gas-phase dissociation GaHMeCl⁺ → GaHMe⁺ + Cl by ωB97M-V//ωB97X-D3(BJ) (remark: not checked against measurements) -> ΔE_diss(0 K) 1.24 eV